Computed values

[r2SCAN+rVV10] NEt3 adsorbed on amorphous SiO2 with 4.1 Si-CH3 per nm², adsorbed as the whole molecule, 0.69 per square nanometre (remark: not checked against measurements; one small patch, and a learned potential made the glass): adsorption energy (negative if bound) = -0.66 eV